Calculated properties

Ce₂Ni₂Sn(010) (No. 71), t_film = 8.6 Å; PBEsol; surface energy: 1.2 J/m²
Sr₄Ca₃Zn₂(010) (No. 12), t_film = 6.3 Å; r²SCAN; surface energy: 0.5 J/m²
Rb₅CuBiSb (No. 160); PBEsol; hole mass (harmonic mean over directions): 1.064 m_e; shear modulus (Hill average): 4.78 GPa; Young's modulus (Hill average): 12.91 GPa; highest zone-centre vibration of the computed cell: 228.1 cm⁻¹; energy of mixing from Rb5CuSb2 and Rb5CuBi2 in the R-3m structure: 0.513 meV/atom; Poisson's ratio (Hill average): 0.351
glaserite-type Rb₃NaRu₂O₈, N-for-O substitution (2-fold site), substituted fraction x = 1/24; PBEsol; net spin moment of the cell: 11 μB; largest spin moment on one atom: 0.839 μB